Relaxed structures from a DFT study of Ag on Ge's site at the Lomer edge dislocation in Ge (Fd-3m)

They can include metastable forms and reference structures, such as a clean host or a free molecule. Learned potentials proposed many of the starting structures, and made any amorphous part.

The defect in the dipole's cell (AgGe559, charge +1), relaxed in r2SCAN:
560
Lattice="19.962 -20.1924 -2.0262 19.9653 20.1924 1.9898 0 0 16.0607" pbc="T T T"
Ge 26.407 -4.938 -0.054
Ge 34.816 -4.94 -0.057
Ge 30.613 -4.84 -0.143
Ge 27.766 -0.542 -0.078
Ge 33.466 -0.539 -0.076
Ge 20.057 -18.035 -0.022
Ge 22.157 -16.593 -0.025
Ge 18.185 -16.536 -0.016
Ge 20.503 -12.268 -0.023
Ge 24.504 -12.276 -0.026
Ge 16.601 -12.21 -0.02
Ge 12.663 -12.088 -0.016
Ge 26.567 -10.853 -0.027
Ge 10.646 -10.767 -0.01
Ge 14.672 -10.767 -0.016
Ge 18.573 -10.791 -0.02
Ge 22.508 -10.816 -0.026
Ge 8.643 -6.778 -0.007
Ge 12.64 -6.777 -0.012
Ge 16.52 -6.609 -0.017
Ge 20.4 -6.486 -0.024
Ge 24.439 -6.439 -0.032
Ge 28.56 -6.32 -0.028
Ge 32.663 -6.321 -0.024
Ge 10.642 -5.481 -0.009
Ge 6.777 -5.271 -0.007
Ge 14.51 -5.269 -0.01
Ge 18.361 -5.054 -0.019
Ge 22.341 -5.025 -0.028
Ge 9.396 -1.316 -0.01
Ge 11.887 -1.317 -0.006
Ge 5.641 -0.824 -0.005
Ge 15.641 -0.823 -0.013
Ge 1.616 -0.743 -0.002
Ge 19.673 -0.743 -0.017
Ge 23.717 -0.682 -0.027
Ge 37.506 -0.679 -0.04
Ge 30.617 -3.237 1.88
Ge 28.24 -1.947 1.936
Ge 32.988 -1.946 1.936
Ge 19.678 -19.444 1.984
Ge 22.341 -15.16 1.984
Ge 18.373 -15.126 1.99
Ge 20.406 -13.692 1.986
Ge 24.427 -13.74 1.982
Ge 16.527 -13.581 1.989
Ge 10.643 -9.431 1.997
Ge 14.668 -9.427 1.99
Ge 18.571 -9.396 1.987
Ge 22.511 -9.362 1.98
Ge 26.569 -9.353 1.983
Ge 30.61 -9.336 1.978
Ge 8.627 -8.109 2.001
Ge 12.662 -8.108 1.997
Ge 16.598 -7.98 1.992
Ge 20.5 -7.913 1.985
Ge 24.51 -7.91 1.976
Ge 28.576 -7.839 1.976
Ge 10.641 -4.18 1.998
Ge 6.867 -3.908 2.001
Ge 14.415 -3.908 1.996
Ge 18.167 -3.637 1.987
Ge 22.158 -3.591 1.979
Ge 26.28 -3.489 1.965
Ge 34.945 -3.491 1.963
Ge 8.869 -2.605 1.997
Ge 12.414 -2.605 2.003
Ge 5.189 -2.221 2.001
Ge 16.095 -2.219 1.995
Ge 20.052 -2.15 1.99
Ge 24.081 -2.104 1.979
Ge 37.142 -2.103 1.963
Ge 8.277 1.969 2.001
Ge 13.009 1.969 1.998
Ge 4.113 2.111 2.003
Ge 17.176 2.109 1.996
Ge 21.199 2.153 1.991
Ge 25.137 2.231 1.99
Ge 36.09 2.237 1.978
Ge 28.842 2.597 1.96
Ge 32.388 2.597 1.963
Ge 10.642 3.24 1.999
Ge 6.306 3.495 2
Ge 14.98 3.493 1.999
Ge 19.097 3.596 1.998
Ge 23.076 3.651 1.999
Ge 26.839 3.902 1.983
Ge 34.389 3.905 1.972
Ge 30.615 4.174 1.974
Ge 8.622 7.827 1.999
Ge 12.67 7.826 1.999
Ge 16.75 7.913 1.999
Ge 20.753 7.919 1.995
Ge 24.655 7.977 1.987
Ge 28.592 8.102 1.982
Ge 10.646 9.335 1.995
Ge 14.686 9.338 1.999
Ge 18.746 9.371 1.996
Ge 22.683 9.397 1.99
Ge 26.585 9.422 1.987
Ge 24.732 13.58 1.987
Ge 16.82 13.749 1.993
Ge 20.855 13.702 1.993
Ge 22.894 15.134 1.987
Ge 18.917 15.163 1.988
Ge 30.611 -4.773 3.946
Ge 20.048 -18.04 3.993
Ge 22.15 -16.595 3.989
Ge 18.172 -16.547 3.992
Ge 20.505 -12.264 3.991
Ge 24.503 -12.276 3.991
Ge 16.6 -12.21 3.996
Ge 12.663 -12.088 4
Ge 26.569 -10.851 3.991
Ge 10.647 -10.767 4.006
Ge 14.672 -10.767 3.999
Ge 18.572 -10.79 3.995
Ge 22.511 -10.812 3.989
Ge 8.643 -6.778 4.008
Ge 12.64 -6.776 4.003
Ge 16.522 -6.608 3.998
Ge 20.403 -6.485 3.991
Ge 24.439 -6.445 3.985
Ge 28.563 -6.307 3.975
Ge 32.66 -6.308 3.975
Ge 10.642 -5.481 4.006
Ge 6.775 -5.27 4.008
Ge 14.511 -5.268 4.005
Ge 18.364 -5.053 3.997
Ge 22.347 -5.025 3.989
Ge 26.41 -4.945 3.98
Ge 34.813 -4.948 3.976
Ge 9.395 -1.316 4.005
Ge 11.887 -1.316 4.009
Ge 5.636 -0.825 4.01
Ge 15.646 -0.824 4.002
Ge 1.605 -0.746 4.011
Ge 19.683 -0.746 3.997
Ge 23.732 -0.693 3.989
Ge 37.49 -0.691 3.975
Ge 27.841 -0.557 3.97
Ge 33.387 -0.556 3.971
Ge 7.863 0.553 4.008
Ge 13.42 0.552 4.005
Ge 3.759 0.693 4.01
Ge 17.527 0.691 4.003
Ge 21.578 0.746 3.999
Ge 25.612 0.829 3.989
Ge 35.616 0.832 3.975
Ge 29.367 1.319 3.978
Ge 31.862 1.32 3.979
Ge 10.644 4.775 4.007
Ge 6.439 4.957 4.008
Ge 14.85 4.955 4.007
Ge 18.913 5.029 4.005
Ge 22.884 5.06 4.004
Ge 26.743 5.265 3.988
Ge 34.481 5.268 3.979
Ge 30.614 5.475 3.982
Ge 8.594 6.308 4.006
Ge 12.694 6.307 4.006
Ge 16.824 6.449 4.007
Ge 20.85 6.494 4.005
Ge 24.732 6.607 3.996
Ge 28.614 6.771 3.99
Ge 32.613 6.774 3.983
Ge 14.689 10.837 4.01
Ge 18.746 10.825 4.002
Ge 22.684 10.792 3.998
Ge 26.585 10.763 3.994
Ge 24.657 12.208 3.994
Ge 16.748 12.278 3.998
Ge 20.757 12.274 3.998
Ge 12.683 12.35 4.004
Ge 19.098 16.599 3.996
Ge 23.083 16.551 3.996
Ge 21.204 18.04 3.992
Ge 19.677 -19.445 6.001
Ge 22.337 -15.164 5.997
Ge 18.372 -15.126 5.995
Ge 20.405 -13.691 5.995
Ge 24.423 -13.744 5.995
Ge 16.526 -13.581 6.004
Ge 10.643 -9.43 6.012
Ge 14.668 -9.426 6.005
Ge 18.572 -9.395 6.002
Ge 22.512 -9.362 5.997
Ge 26.576 -9.34 5.995
Ge 30.61 -9.332 5.994
Ge 8.626 -8.109 6.016
Ge 12.661 -8.107 6.012
Ge 16.599 -7.979 6.007
Ge 20.501 -7.912 6.001
Ge 24.511 -7.909 5.996
Ge 28.589 -7.818 5.994
Ge 10.641 -4.18 6.014
Ge 6.867 -3.908 6.016
Ge 14.416 -3.907 6.011
Ge 18.17 -3.637 6.003
Ge 22.162 -3.593 5.998
Ge 26.282 -3.491 5.995
Ge 34.944 -3.494 5.993
Ge 30.615 -3.238 5.996
Ge 8.869 -2.605 6.012
Ge 12.414 -2.605 6.018
Ge 5.187 -2.221 6.017
Ge 16.097 -2.219 6.011
Ge 20.055 -2.151 6.007
Ge 24.084 -2.105 6.002
Ge 37.139 -2.106 5.986
Ge 28.249 -1.959 5.994
Ge 32.978 -1.96 5.994
Ge 8.275 1.968 6.016
Ge 13.01 1.968 6.013
Ge 4.108 2.11 6.018
Ge 17.179 2.108 6.01
Ge 21.205 2.149 6.006
Ge 25.159 2.216 6
Ge 36.066 2.22 5.987
Ge 28.84 2.602 5.991
Ge 32.387 2.601 5.993
Ge 10.641 3.238 6.013
Ge 6.303 3.494 6.014
Ge 14.982 3.491 6.014
Ge 19.102 3.593 6.012
Ge 23.088 3.64 6.008
Ge 26.84 3.907 5.999
Ge 34.387 3.909 5.988
Ge 30.614 4.177 5.993
Ge 8.622 7.827 6.015
Ge 12.671 7.825 6.015
Ge 16.751 7.914 6.016
Ge 20.751 7.922 6.009
Ge 24.656 7.978 6.003
Ge 28.594 8.101 5.997
Ge 10.646 9.335 6.013
Ge 14.685 9.339 6.016
Ge 18.744 9.374 6.01
Ge 22.684 9.398 6.005
Ge 26.587 9.422 6.001
Ge 24.73 13.58 6.002
Ge 16.821 13.743 6.008
Ge 20.852 13.702 6.007
Ge 22.89 15.134 6.002
Ge 18.911 15.164 6.004
Ge 20.053 -18.039 8.009
Ge 22.153 -16.595 8.004
Ge 18.184 -16.535 8.001
Ge 20.503 -12.267 8.005
Ge 24.503 -12.276 7.999
Ge 16.601 -12.21 8.011
Ge 12.663 -12.088 8.015
Ge 26.568 -10.852 7.998
Ge 10.646 -10.767 8.021
Ge 14.672 -10.767 8.014
Ge 18.572 -10.79 8.01
Ge 22.509 -10.815 8.004
Ge 8.643 -6.778 8.023
Ge 12.64 -6.776 8.018
Ge 16.522 -6.609 8.013
Ge 20.403 -6.485 8.007
Ge 24.439 -6.444 8.006
Ge 28.564 -6.307 8.014
Ge 32.661 -6.308 8.014
Ge 10.642 -5.481 8.022
Ge 6.775 -5.27 8.023
Ge 14.511 -5.269 8.02
Ge 18.363 -5.053 8.013
Ge 22.347 -5.025 8.01
Ge 26.41 -4.945 8.012
Ge 34.813 -4.948 8.008
Ge 30.613 -4.773 8.046
Ge 9.395 -1.316 8.02
Ge 11.887 -1.317 8.025
Ge 5.635 -0.825 8.025
Ge 15.646 -0.824 8.017
Ge 1.605 -0.747 8.028
Ge 19.683 -0.746 8.013
Ge 23.733 -0.692 8.012
Ge 37.49 -0.693 7.997
Ge 27.84 -0.556 8.015
Ge 33.387 -0.556 8.017
Ge 7.862 0.552 8.023
Ge 13.42 0.552 8.02
Ge 3.758 0.692 8.025
Ge 17.528 0.691 8.018
Ge 21.578 0.746 8.016
Ge 25.612 0.829 8.013
Ge 35.616 0.832 7.999
Ge 29.367 1.32 8.005
Ge 31.861 1.319 8.006
Ge 10.644 4.774 8.021
Ge 6.438 4.956 8.022
Ge 14.851 4.954 8.02
Ge 18.914 5.026 8.018
Ge 22.884 5.06 8.01
Ge 26.743 5.264 8.008
Ge 34.481 5.267 7.999
Ge 30.613 5.474 8.003
Ge 8.594 6.307 8.021
Ge 12.694 6.305 8.02
Ge 16.827 6.445 8.02
Ge 20.85 6.494 8.014
Ge 24.732 6.607 8.011
Ge 28.614 6.772 8.005
Ge 32.612 6.774 7.998
Ge 14.682 10.849 8.02
Ge 18.745 10.824 8.018
Ge 22.683 10.793 8.013
Ge 26.585 10.762 8.009
Ge 24.656 12.209 8.008
Ge 16.746 12.279 8.018
Ge 20.754 12.275 8.014
Ge 12.669 12.373 8.021
Ge 19.096 16.596 8.015
Ge 23.081 16.551 8.012
Ge 21.201 18.039 8.009
Ge 19.687 -19.444 10.016
Ge 22.342 -15.16 10.012
Ge 18.373 -15.126 10.014
Ge 20.406 -13.693 10.012
Ge 24.428 -13.74 10.009
Ge 16.527 -13.581 10.019
Ge 10.643 -9.431 10.027
Ge 14.668 -9.426 10.02
Ge 18.571 -9.396 10.017
Ge 22.511 -9.363 10.012
Ge 26.568 -9.354 10.005
Ge 30.61 -9.336 10.011
Ge 8.626 -8.11 10.031
Ge 12.661 -8.108 10.027
Ge 16.598 -7.98 10.022
Ge 20.499 -7.914 10.016
Ge 24.509 -7.912 10.015
Ge 28.573 -7.842 10.01
Ge 10.641 -4.18 10.029
Ge 6.868 -3.909 10.031
Ge 14.415 -3.908 10.026
Ge 18.167 -3.637 10.018
Ge 22.159 -3.59 10.017
Ge 26.281 -3.489 10.024
Ge 34.945 -3.492 10.023
Ge 8.869 -2.605 10.027
Ge 12.414 -2.605 10.033
Ge 5.189 -2.221 10.033
Ge 16.095 -2.219 10.026
Ge 20.052 -2.151 10.024
Ge 24.082 -2.103 10.024
Ge 37.141 -2.105 10.009
Ge 8.275 1.968 10.03
Ge 13.008 1.968 10.027
Ge 4.111 2.11 10.033
Ge 17.176 2.109 10.024
Ge 21.2 2.153 10.021
Ge 25.137 2.232 10.01
Ge 36.09 2.236 9.997
Ge 28.842 2.597 10.021
Ge 32.387 2.597 10.024
Ge 10.641 3.239 10.028
Ge 6.304 3.495 10.029
Ge 14.98 3.491 10.028
Ge 19.098 3.594 10.026
Ge 23.076 3.65 10.016
Ge 26.839 3.902 10.016
Ge 34.389 3.904 10.005
Ge 30.615 4.174 10.013
Ge 8.622 7.827 10.027
Ge 12.67 7.825 10.027
Ge 16.751 7.912 10.024
Ge 20.753 7.918 10.023
Ge 24.655 7.977 10.019
Ge 28.593 8.102 10.012
Ge 10.646 9.335 10.028
Ge 14.685 9.339 10.024
Ge 18.745 9.371 10.025
Ge 22.683 9.397 10.02
Ge 26.585 9.422 10.016
Ge 24.731 13.58 10.017
Ge 16.822 13.743 10.029
Ge 20.852 13.702 10.023
Ge 22.891 15.134 10.019
Ge 18.911 15.164 10.024
Ge 30.615 -3.236 10.112
Ge 28.24 -1.946 10.051
Ge 32.988 -1.947 10.051
Ge 20.057 -18.035 12.024
Ge 22.157 -16.592 12.019
Ge 18.182 -16.539 12.022
Ge 20.504 -12.268 12.021
Ge 24.504 -12.276 12.017
Ge 16.601 -12.21 12.026
Ge 12.664 -12.088 12.03
Ge 26.567 -10.853 12.016
Ge 10.646 -10.768 12.036
Ge 14.673 -10.767 12.029
Ge 18.573 -10.791 12.025
Ge 22.509 -10.816 12.019
Ge 8.643 -6.778 12.038
Ge 12.639 -6.777 12.033
Ge 16.52 -6.609 12.028
Ge 20.4 -6.485 12.022
Ge 24.439 -6.44 12.021
Ge 28.561 -6.322 12.012
Ge 32.662 -6.32 12.017
Ge 10.641 -5.481 12.037
Ge 6.776 -5.27 12.038
Ge 14.509 -5.269 12.035
Ge 18.36 -5.054 12.028
Ge 22.341 -5.026 12.026
Ge 26.406 -4.939 12.044
Ge 34.815 -4.94 12.042
Ge 9.395 -1.316 12.036
Ge 11.886 -1.317 12.04
Ge 5.64 -0.824 12.04
Ge 15.641 -0.823 12.032
Ge 1.615 -0.744 12.043
Ge 19.672 -0.742 12.027
Ge 23.718 -0.68 12.027
Ge 37.505 -0.684 12.014
Ge 7.865 0.553 12.038
Ge 13.417 0.553 12.036
Ge 3.765 0.694 12.04
Ge 17.521 0.693 12.033
Ge 21.567 0.748 12.03
Ge 25.588 0.853 12.012
Ge 35.642 0.854 11.998
Ge 29.36 1.288 12.022
Ge 31.868 1.287 12.022
Ge 10.644 4.775 12.035
Ge 6.44 4.957 12.036
Ge 14.85 4.954 12.035
Ge 18.911 5.028 12.033
Ge 22.884 5.058 12.029
Ge 26.741 5.263 12.023
Ge 34.483 5.266 12.013
Ge 30.613 5.479 12.017
Ge 8.594 6.308 12.036
Ge 12.694 6.307 12.035
Ge 16.824 6.448 12.034
Ge 20.85 6.493 12.032
Ge 24.731 6.606 12.027
Ge 28.612 6.772 12.021
Ge 32.614 6.774 12.013
Ge 14.689 10.837 12.032
Ge 18.746 10.823 12.034
Ge 22.684 10.791 12.028
Ge 26.585 10.762 12.024
Ge 24.656 12.208 12.024
Ge 16.747 12.277 12.038
Ge 20.756 12.274 12.03
Ge 12.681 12.353 12.039
Ge 19.099 16.598 12.034
Ge 23.084 16.551 12.028
Ge 21.204 18.04 12.026
Ge 30.608 -4.839 12.137
Ge 27.764 -0.541 12.062
Ge 33.463 -0.541 12.066
Ge 19.69 -19.442 14.031
Ge 22.343 -15.16 14.028
Ge 18.374 -15.127 14.031
Ge 20.406 -13.694 14.029
Ge 24.428 -13.74 14.026
Ge 16.528 -13.582 14.034
Ge 10.643 -9.431 14.042
Ge 14.668 -9.427 14.036
Ge 18.571 -9.396 14.032
Ge 22.51 -9.364 14.027
Ge 26.568 -9.354 14.025
Ge 30.61 -9.332 14.025
Ge 8.626 -8.11 14.046
Ge 12.662 -8.108 14.042
Ge 16.598 -7.98 14.037
Ge 20.499 -7.914 14.031
Ge 24.507 -7.913 14.026
Ge 28.568 -7.839 14.023
Ge 10.641 -4.18 14.044
Ge 6.871 -3.909 14.047
Ge 14.412 -3.908 14.041
Ge 18.156 -3.637 14.033
Ge 22.132 -3.586 14.028
Ge 26.253 -3.425 14.023
Ge 34.973 -3.427 14.025
Ag 30.616 -3.074 14.028
Ge 8.871 -2.605 14.043
Ge 12.413 -2.605 14.048
Ge 5.196 -2.221 14.048
Ge 16.089 -2.218 14.041
Ge 20.035 -2.149 14.037
Ge 24.049 -2.108 14.031
Ge 37.176 -2.11 14.018
Ge 28.247 -1.967 14.022
Ge 32.979 -1.966 14.027
Ge 8.277 1.97 14.045
Ge 13.008 1.969 14.043
Ge 4.113 2.112 14.048
Ge 17.175 2.11 14.04
Ge 21.198 2.154 14.036
Ge 25.138 2.227 14.032
Ge 36.088 2.232 14.016
Ge 28.846 2.597 14.022
Ge 32.383 2.598 14.024
Ge 10.642 3.24 14.044
Ge 6.307 3.496 14.044
Ge 14.98 3.493 14.044
Ge 19.096 3.595 14.042
Ge 23.079 3.647 14.039
Ge 26.841 3.898 14.03
Ge 34.388 3.901 14.019
Ge 30.615 4.178 14.024
Ge 8.622 7.827 14.043
Ge 12.67 7.825 14.043
Ge 16.75 7.913 14.041
Ge 20.753 7.918 14.039
Ge 24.654 7.977 14.033
Ge 28.592 8.102 14.028
Ge 10.646 9.334 14.046
Ge 14.686 9.337 14.042
Ge 18.746 9.37 14.041
Ge 22.683 9.397 14.036
Ge 26.585 9.422 14.032
Ge 24.732 13.579 14.032
Ge 16.821 13.748 14.045
Ge 20.855 13.701 14.038
Ge 22.893 15.134 14.034
Ge 18.916 15.164 14.042
Ge 17.522 0.693 16.049
Ge 21.568 0.748 16.046
Ge 35.641 0.857 16.037
Ge 29.362 1.287 16.023
Ge 31.87 1.288 16.023
Ge 18.911 5.029 16.049
Ge 22.883 5.059 16.046
Ge 26.741 5.263 16.035
Ge 34.483 5.266 16.025
Ge 30.613 5.479 16.03
Ge 20.85 6.493 16.049
Ge 24.731 6.606 16.041
Ge 28.612 6.771 16.036
Ge 32.614 6.774 16.028
Ge 18.747 10.823 16.049
Ge 22.684 10.792 16.043
Ge 26.585 10.762 16.039
Ge 24.657 12.208 16.039
Ge 16.749 12.275 16.049
Ge 20.756 12.274 16.045
Ge 19.126 16.603 16.046
Ge 23.095 16.551 16.042
Ge 21.222 18.041 16.04
Ge 7.866 0.554 16.053
Ge 13.417 0.554 16.051
Ge 3.766 0.694 16.056
Ge 25.588 0.851 16.051
Ge 10.645 4.776 16.051
Ge 6.44 4.957 16.053
Ge 14.849 4.955 16.051
Ge 8.594 6.309 16.052
Ge 12.694 6.308 16.051
Ge 16.823 6.448 16.051
Ge 14.69 10.836 16.051
Ge 12.688 12.353 16.052
